First-principles data

rhombohedral Sb2Te3 [R-3m], Br on Te's site, on the 3a site with 6 Sb neighbours at a mean 3.17 Å
functional: DD-RSH-CAM
d_NN(Br–Sb) at q = +1: 3.24 Å
bromine displacement from the lattice site in the +1 charge state: 0.00 Å